Compound  Symmetry  Theory  Remark  Excess enthalpy over a mechanical mixture of Pm Cd3ZnS3Te and Pm Mg3ZnS3Te [meV per atom]
Mg2CdZnS3Te  Pm, #6  HSEsol  doubtful: it includes the strain energy of another functional's geometry  11.48